{"formula": "Y3Ag3SnSe8", "sg": "R-3m", "case": "Pt substituting for Ag, 1 in 6", "xc": "DFT-r2SCAN", "mean dopant-site bond length (CN = 6) [Å]": 2.880, "volumetric strain based on volume per atom [%]": 1.266}